Calculated properties

F on N's site with added H near the interface of Si3N4 on the polar faces of GaN, 6.1 Å deep in GaN, interface 1, Ga-face (0001) GaN/Si3N4; HSE06 (remark: one site in one model; not checked against measurements); H binding energy (positive if bound) relative to interstitial H 4.9 Å into GaN, Fermi level at the GaN VBM: -0.63 eV; H binding energy, interstitial reference 4.9 Å into the GaN (positive = bound), E_F at the GaN midgap: -0.63 eV; binding energy (positive if bound) relative to interstitial H 4.9 Å into the GaN, Fermi level at the CBM of GaN: 1.22 eV